Computed values

## Ca4 Se5 Sr2 Te1 in C2, applied [100]–[010] shear of +2.25%
PBEsol results
remark: without LO-TO splitting
top optical phonon: 227 cm⁻¹

## Hf4 Ni1 Si1 in I422
PBEsol results
remark: without LO-TO splitting
top optical phonon: 353 cm⁻¹

## NbRhCu4 in F-43m
r2SCAN results
remark: without LO-TO splitting
top optical phonon: 388 cm⁻¹

## Pb3Bi2S6 in R-3m, on the lattice of Pb3Bi2Se6
rVV10 results
remark: without LO-TO splitting
top optical phonon: 220 cm⁻¹